- pristine copper (111) substrate, C atom (bonded to 3 H and C; one of 2 alike) of intact adsorbed ZnEt2, coverage 0.67 per nm²: r2SCAN on r2SCAN+rVV10 geometries (remark: at best metastable, as a reacted form is lower) net Bader charge of the carbon atom in the ground state -0.04 e, Bader atomic charge q(C) in the core-hole final state, hole charge counted -1.08 e, adsorbate's uptake of Bader electrons in response to core ionisation (overstates the charge transfer) 0.40